| compound | symmetry | case | method | calculated gap between the highest occupied and lowest unoccupied levels [eV] |
|---|---|---|---|---|
| GaS | R-3m | Rh substituting for Ga, 1 in 14 | TASK | 1.000 |
| In2Ga6AsSb7 | Cm | - | HSE | 0.056 |
| In4N2PAs | P-42m, tetragonal | Si at the P position, sublattice concentration 1/4 | HSE | 0.000 |
| SrZnSb2 | I4/mmm, tetragonal | neutral Zn-on-Sb antisite (8-fold site), 40-atom simulation cell | optB88-vdW | 0.000 |